Formula	System	Theory	Remark	Thermochemical threshold at 0 K [eV]
gas-phase dissociative ionization e⁻ + Ti(vinyl)Cl3 → TiCl3⁺ + C2H3 + 2 e⁻	-	ωB97M-V//ωB97X-D3(BJ)	not checked against measurements	11.57
gas-phase dissociative ionization e⁻ + RhCp(SMe2) → RhCp⁺ + Me2S + 2 e⁻	-	PBE0-D3(BJ)//ωB97X-D3(BJ)	not checked against measurements; a ground state's spin is unsure	7.91
the gas-phase dissociative electron attachment e⁻ + InMeBr → InBr + CH3⁻	-	CCSD(T)//ωB97X-D3(BJ)	not checked against measurements	0.50
Br atom loss on electron ionization of gaseous CoOBr₂ leaving a rearranged CoOBr⁺ cation and 2 free electrons	-	PBE0-D3(BJ)//ωB97X-D3(BJ)	not checked against measurements	11.46
dissociative electron ionisation of isolated BCl₂(OH) (products: BCl₂, OH⁺, 2 e⁻)	-	PBE0-D3(BJ)//ωB97X-D3(BJ)	not checked against measurements	19.08
gas-phase dissociative ionization e⁻ + SiCl2(NMe3) → SiCl(NMe3) + Cl⁺ + 2 e⁻	-	ωB97M-V//ωB97X-D3(BJ)	not checked against measurements	17.55
gas-phase dissociative electron attachment e⁻ + GaH2(NMe2) → GaH(NMe2) + H⁻	-	PBE0-D3(BJ)//ωB97X-D3(BJ)	not checked against measurements	2.76
the gas-phase dissociative ionization e⁻ + CF3CF2CHF2 → n-C3F7⁺ + H + 2 e⁻	parent molecule: 1,1,1,2,2,3,3-heptafluoropropane	B2GP-PLYP-D3(BJ)//ωB97X-D3(BJ)	this method's mean absolute error is over its lab check's limit	13.44
ZrI⁺ + Cl + 2e⁻ channel in electron ionization of gaseous ZrClI	-	PBE0-D3(BJ)//ωB97X-D3(BJ)	not checked against measurements	11.73
the gas-phase dissociative electron attachment e⁻ + SiMe3(SMe) → SiMe2(SMe) + CH3⁻	-	ωB97M-V//ωB97X-D3(BJ)	not checked against measurements	3.88
SiHF⁻ + H dissociation channel of electron attachment to an isolated SiH₂F molecule	-	r2SCAN-D4//ωB97X-D3(BJ)	not checked against measurements	1.76
dissociative electron capture by gaseous RuCl(CO) to give Ru(CO) + Cl⁻	-	PBE0-D3(BJ)//ωB97X-D3(BJ)	not checked against measurements; a ground state's spin is unsure	0.07
the gas-phase dissociative ionization e⁻ + NbOBr2 → NbBr2⁺ + O + 2 e⁻	-	B2GP-PLYP-D3(BJ)//ωB97X-D3(BJ)	not checked against measurements	15.37
gas-phase ion-pair formation e⁻ + SiMe2F(NHSiMe3) → SiMe2F⁻ + NHSiMe3⁺ (rearranged) + e⁻	-	r2SCAN-D4//ωB97X-D3(BJ)	not checked against measurements	9.66
the gas-phase ion-pair formation e⁻ + SiCl(NMe2) → SiCl⁺ + NMe2⁻ + e⁻	-	r2SCAN-D4//ωB97X-D3(BJ)	not checked against measurements	10.89
dissociative electron capture by gaseous TiF₂(OH)₂ to give TiF(OH)₂ + F⁻	-	PBE0-D3(BJ)//ωB97X-D3(BJ)	not checked against measurements	2.42